Simulation summary

* atomic H adsorbed on Ni-terminated δ-Ni2Si(100) (axes b < a < c) precovered with 13.4 Si per nm², 1.05 nm² cell: rev-vdW-DF2 (remark: the surface itself rearranges) net Bader charge on the adsorbate -0.63 e, work function change on adsorption -0.18 eV, highest harmonic wavenumber of the adsorbate 2054 cm-1
* palladium silicide PdSi (space group Pnma), isolated [001] nanowire with a diameter of 0.61 nm, made, 12 atoms per repeat, as Pd6Si6: RPBE on rescaled r2SCAN geometries (remark: not checked against measurements) excess energy over the bulk crystal (0 K) 0.780 eV/atom, excess energy per nominal surface area (0 K) 1.25 J/m²
* bare Mo(110), Cl atom (in Cl2W; bonded to W) of reacted WCl6 (split into Cl2W (on Mo) and 4 × Cl (on Mo)), coverage 0.89 per nm²: RPBE ΔSCF on r2SCAN+rVV10 geometries (remark: its lab check passed, but had no case like this; other products may be lower) core-level Cl 2p3/2 binding energy (from the Fermi level, calibrated to one measured line) 198.48 eV
* Ge, pair made of a vacancy and B at a substitutional site, net spin 0 μB at charge -1 and 1 μB at charge -2: DD-r2SCAN (remark: the spin is unsure; the pair isn't bound at some charges; depends on the cell's size; such values missed their lab check) vertical emission energy if radiative (electron capture at charge -1) 0.30 eV, vertical photoionization energy (electron release from charge -2) 0.37 eV, vertical emission energy if radiative (hole capture at charge -2) 0.34 eV, vertical photoionization energy (hole release from charge -1) 0.41 eV
* gaseous Ni(C2H5)Cl: r2SCAN-D4//ωB97X-D3(BJ) energy of the triplet relative to the singlet 29.1 kJ/mol
* a single Ti adatom on Cu(110) under 1.5% of biaxial tension: transition-state theory on PBEsol with r2SCAN+rVV10's prefactor (remark: not checked against measurements; the adatom is metastable, as it's lower once it enters or rearranges the surface; the prefactor is assumed, and may be tenfold off) rate per path of exchange with a surface atom (25 °C) 3.3e+09 s⁻¹, rate per path of exchange with a surface atom (100 °C) 1.3e+10 s⁻¹, rate per path of exchange with a surface atom (250 °C) 5.8e+10 s⁻¹
* magnesium oxide MgO, substitutional Ni on the Mg site, charge -1, spin 1/2, about D2h symmetry, nucleus: Mg with 6 O at 2.05 to 2.11 Å, 4.2 Å from the atom with the most spin, mean of 2 alike: hybrid DFT (HSE06) (remark: the isotropic part lacks core polarization) isotropic ²⁵Mg hyperfine coupling a -1.65 MHz, axial ²⁵Mg hyperfine coupling b (A∥ = a + 2b) -0.17 MHz
* gas-phase dissociative electron attachment e⁻ + Y(NH2)(OiPr)2 → Y(OiPr)2⁻ + NH2: PBE0-D3(BJ)//ωB97X-D3(BJ) (remark: not checked against measurements) thermochemical threshold energy at 0 K 3.14 eV